compound	symmetry	case	theory	result
IrGe₄(101̄1) slab	P3₁21, No. 152	-	DFT (r2SCAN)	E_surf 0.94 J/m2
zinc carbodiimide	I4̄2d, No. 122	-	an optimally tuned hybrid (PBE-based, with a spin-orbit correction)	calculated direct–fundamental bandgap difference (optimally tuned hybrid functional) 0.40 eV
magnesium indate	P4₁22, No. 91	against: water	G0W0@r2SCAN	one-shot GW band gap 3.64 eV
SrMg₂P₂	P3̄m1, No. 164	-	DD-r2SCANH with spin-orbit coupling	DD-r²SCANH E_g(min. direct) − E_g(fundamental) 0.88 eV
MgHg4Te5	I-4m2	(101) surface	r2SCAN+rVV10	E_surf 0.34 J/m2
Sb2Si3O9	P63/m	-	r2SCAN+rVV10	magnetization M 0.00 μB per atom
FeCo₅Ge₃	P6₃/mcm, No. 193	-	DFT (r2SCAN)	mass density 9.01 g/cm3; energy relative to competing phases 145 meV atom⁻¹; cohesive energy per atom 4.43 eV/atom; Fermi-level density of states 0.48 per eV per atom
FeCoAl₂(111) slab	P4/mmm, No. 123	-	DFT (r2SCAN)	E_surf 2.06 J/m2
niobium monophosphide	I4₁md, No. 109	-	DFT-PBEsol	magnetization M 0.00 μB per atom
zirconium(IV) molybdate	P3̄m1, No. 164	-	r2SCAN+rVV10	exfoliation energy 29.5 meV Å⁻²; non-dispersion part of the exfoliation energy 13.94 meV Å⁻²
Rh₃InSnSe₂	R3̄m, No. 166	neutral V_Se defect	r2SCAN+rVV10 with the RPA's correction	RPA-corrected selenium vacancy formation energy 2.71 eV
grumiplucite (Bi₂HgS₄)	-	-	r2SCAN+rVV10	hydrogenic acceptor ionization energy E_A 7.4 meV; effective acceptor Bohr radius a_A 25.6 Å; shallow-donor binding energy in the hydrogenic effective-mass approximation 3.2 meV; effective Bohr radius of a hydrogenic donor 59.8 Å; static permittivity ε_s in the screened Coulomb potential of a point charge 38.3